Calculated properties

compound, functional, remark, hopping diffusion barrier in the easiest direction [eV], hopping diffusion barrier in the second easiest direction [eV], barrier for exchange with a surface atom [eV]
a single Al adatom on Cu(110) under 3% of biaxial tension, r2SCAN+rVV10, "not checked against measurements; the adatom is metastable, as it's lower once it enters or rearranges the surface", 0.162, 1.127, 0.194